Calculated properties

HSE06 ΔSCF on r²SCAN+rVV10 geometries gives an Al atom (in C5H13AlO; bonded to 2 C and O, and to O of the surface) of reacted AlMe2(OiPr) (inserted into a surface Si-O bond) on dried amorphous SiO2, with strained, exposed Si and 1.4 free OH per nm² (coverage 0.69 per nm²) (remark: not checked against measurements; one small patch, and a learned potential made the glass; the surface is metastable, as it has a lower form; other products may be lower) an Al 2p3/2 core-level shift relative to Al bonded to O and 2 C in gas-phase AlMe2(OiPr) of -0.41 eV.

HSE06 ΔSCF on r²SCAN+rVV10 geometries gives a surface Al atom (bonded to 3 O, and to I of the adsorbate; 0.4 Å above the adsorbate-free surface's top heavy atom; one of 3 alike) beside reacted TiI4 (split into I3Ti (on Al and O) and I (on Al)) on pristine (0001) facet of α-phase Al$_2$O$_3$ (adsorbed at an areal density of 0.73/nm²) (remark: its lab check passed, but had no case like this; other products may be lower) an Al 2p3/2 CLS relative to the substrate component of 0.40 eV.

RPBE ΔSCF on r²SCAN+rVV10 geometries predicts that a surface Al atom (bonded to 6 Ni and 3 Al, and to O of the adsorbate; level with the adsorbate-free surface's top heavy atom; one of 2 alike) beside reacted acetic acid (split into C2H3O (on Al and Ni) and OH (on Al and Ni)) on clean (110) surface of NiAl (adsorbed at an areal density of 1.08/nm²) (remark: its lab check passed, but had no case like this; other products may be lower) has an Al 2p3/2 CLS relative to the substrate component of 0.41 eV.

PBEsol ΔSCF on r²SCAN+rVV10 geometries predicts that a surface Al atom (bonded to 6 Ru and 3 Al, and to 2 C and Cr of the adsorbate; 0.1 Å below the adsorbate-free surface's top heavy atom; one of 2 alike) beside intact adsorbed Cr(CO)6 on clean (110) surface of RuAl (adsorbed at an areal density of 1.00/nm²) (remark: its lab check passed, but had no case like this; at best metastable, as a reacted form is lower) has an Al 2p3/2 CLS relative to the substrate component of 0.68 eV.

PBEsol ΔSCF on r²SCAN+rVV10 geometries predicts that an Al atom (in C2H6Al; bonded to 2 C, and to 2 N of the surface) of reacted AlMe3 (split into C2H6Al (on Al and N) and CH3 (on Al)) on clean (10$\bar{1}$0) surface of AlN (adsorbed at an areal density of 1.08/nm²) (remark: not checked against measurements; other products may be lower) has a core-level shift (CLS) of Al 2p3/2 relative to aluminum coordinated to 3 C in the free AlMe3 molecule of -0.85 eV.